Simulation summary

RuO4/RuAl(100) (Al-terminated) / optB88-vdW//rev-vdW-DF2 (remark: the same calculation in rev-vdW-DF2 missed its lab check; the surface itself rearranges) / E_ads (negative if bound): -8.34 eV / E_form (ref. Ru(s), H2O(g), H2(g)): -2.25 eV
Sn(NMe2)4 adsorbed on fluorinated β-Ga2O3(010), with 2.9 terminal F and 8.7 bridging F per nm², coverage 0.73 per nm², intact / HSE06-D3//r2SCAN+rVV10 (remark: not checked against measurements; the surface is metastable, as it has a lower form) / adsorption energy E_ads (negative = exothermic): -3.62 eV
AlH2(acac) adsorbed on Rh(111), acac: acetylacetonate / r2SCAN+rVV10//rev-vdW-DF2 (remark: the same calculation in rev-vdW-DF2 missed its lab check; some starts fell apart, so it may be short-lived; the slab's lower magnetic state isn't used) / E_ads (negative if bound): -3.34 eV / formation energy (reference phases: Al(s), CH4(g), H2O(g), H2(g)): 1.58 eV
TiCp2Cl2 adsorbed on hydroxylated α-Al2O3(0001), with 15.3 bridging OH per nm², coverage 0.73 per nm², intact / r2SCAN+rVV10 (remark: not checked against measurements) / adsorption energy E_ads (negative = exothermic): -1.01 eV
atomic Cl coadsorbed with 11.8 preadsorbed O atoms per nm² on Ru(0001), A = 1.02 nm² / r2SCAN+rVV10//rev-vdW-DF2 (remark: the same calculation in rev-vdW-DF2 missed its lab check on clean surfaces) / E_ads (negative if bound): -3.00 eV / ΔΔE_ads vs. clean surface (positive = weaker binding): 1.20 eV
CF4/Si0.5Ge0.5(100) with OH bonded to the dimer Si and H bonded to the dimer Ge, alternating from side to side along the row, molecular adsorption, coverage 0.82 nm⁻² / ωB97M-V//r2SCAN+rVV10 (remark: not checked against measurements; one random arrangement of the alloy) / adsorption energy E_ads (negative = exothermic): -0.24 eV
Si(100)-(2×1) with one OH and one H on each dimer (OH all on the same side of the row) and adsorbed HfBr4, molecular adsorption, coverage 0.85 nm⁻² / ωB97M-V//r2SCAN+rVV10 (remark: not checked against measurements) / adsorption energy E_ads (negative = exothermic): -1.35 eV
thiophene adsorbed on bare TiN(100), molecular adsorption, coverage 0.86 nm⁻² / r2SCAN+rVV10 (remark: this method missed its lab check) / adsorption energy E_ads (negative = exothermic): -1.29 eV
RuCp2 adsorbed on hydroxylated wurtzite ZnO(0001), with 5.6 bridging OH per nm², molecular adsorption, coverage 0.92 nm⁻² / RPBE-D3//r2SCAN+rVV10 (remark: not checked against measurements; the slab has an unscreened polarization field) / adsorption energy E_ads (negative = exothermic): -0.82 eV
PhSH adsorbed on α-cristobalite SiO2(101) with 2.4 OSiMe3 and 2.4 OH per nm², coverage 0.61 per nm², intact / HSE06-D3//r2SCAN+rVV10 (remark: not checked against measurements; distant slab atoms move, so it may depend on the cell's size; one of several forms of this termination) / adsorption energy E_ads (negative = exothermic): -0.75 eV
InMe3 adsorbed on a free monolayer of MoS2, coverage 0.72 per nm², intact / r2SCAN+rVV10 (remark: not checked against measurements) / adsorption energy E_ads (negative = exothermic): -0.56 eV
HCl adsorbate on the Al/Co-terminated CoAl(110) facet / r2SCAN+rVV10//rev-vdW-DF2 (remark: the same calculation in rev-vdW-DF2 missed its lab check; the slab's lower magnetic state isn't used) / E_ads (negative if bound): -0.26 eV
MeOH adsorbed on Mo(110), with half a layer of O in threefold hollows (2×1), molecular adsorption, coverage 0.89 nm⁻² / RPBE (remark: not checked against measurements) / adsorption energy E_ads (negative = exothermic): -0.21 eV
MoF6 on the Si-terminated tetragonal MoSi2(112) surface at an initial Mo coverage of 19.4 atoms/nm², A = 1.24 nm² / optB88-vdW//rev-vdW-DF2 (remark: the same calculation in rev-vdW-DF2 missed its lab check on clean surfaces; the surface itself rearranges; the layer rearranges into a lower form than its reference; an adsorbed state may be short-lived) / E_ads (negative if bound): -5.46 eV
BF3 adsorbed on bare monoclinic ZrO2(-111), coverage 0.75 per nm², intact / HSE06-D3//r2SCAN+rVV10 (remark: not checked against measurements) / adsorption energy E_ads (negative = exothermic): -2.37 eV
atomic Cl adsorbed on AlN(10-10), with one F on each top Al and one H on each top N, areal density of adsorbates: 1.08 nm⁻² / r2SCAN+rVV10 (remark: not checked against measurements) / adsorption energy E_ads (negative = exothermic): -0.35 eV / adsorption energy referenced to half a gas-phase Cl2 molecule: 0.96 eV
H2S adsorbate on a substrate-free WSe2 monolayer, molecular adsorption, coverage 0.66 nm⁻² / rev-vdW-DF2//r2SCAN+rVV10 (remark: not checked against measurements) / adsorption energy E_ads (negative = exothermic): -0.16 eV
NH3 on pristine freestanding graphene, molecular adsorption, coverage 0.77 nm⁻² / RPBE-D3//r2SCAN+rVV10 / adsorption energy E_ads (negative = exothermic): -0.14 eV
Al(N(CH3)2)I2 adsorbed on Al-terminated θ-CuAl2(001) / RPBE//rev-vdW-DF2 (remark: the same calculation in rev-vdW-DF2 missed its lab check) / E_ads (negative if bound): -1.15 eV / formation energy w.r.t. Al(s) + CH4(g) + NH3(g) + HI(g) + H2(g): -0.96 eV
bare m-HfO2(-111) with adsorbed Si2Cl6, molecular adsorption, coverage 0.76 nm⁻² / HSE06-D3//r2SCAN+rVV10 (remark: not checked against measurements; at best metastable, as a reacted form is lower in r2SCAN+rVV10) / adsorption energy E_ads (negative = exothermic): -2.82 eV
CO2 adsorbed on Ni/Si-terminated NiSi(010) (axes b < a < c) / r2SCAN+rVV10//rev-vdW-DF2 (remark: the same calculation in rev-vdW-DF2 missed its lab check) / E_ads (negative if bound): -1.31 eV / E_form (ref. H2O(g), CH4(g), H2(g)): 1.01 eV
CH3CCH adsorbate on the silicon-terminated (111) face of TiSi2 in the C54 structure / rev-vdW-DF2 (remark: this method missed its lab check) / E_ads (negative if bound): -2.35 eV / reaction energy of formation from gaseous CH4 and gaseous H2: 2.48 eV
CO on Si-terminated MnP-type RhSi(011), axes b < a < c / RPBE//rev-vdW-DF2 (remark: the same calculation in rev-vdW-DF2 missed its lab check) / E_ads (negative if bound): -0.81 eV / E_form (ref. CH4(g), H2O(g), H2(g)): 1.91 eV
aniline adsorbed on bare α-MoO3(010), molecular adsorption, coverage 0.77 nm⁻² / HSE06-D3//r2SCAN+rVV10 (remark: the gap nearly closes, so it's sensitive to the cell and method) / adsorption energy E_ads (negative = exothermic): -0.50 eV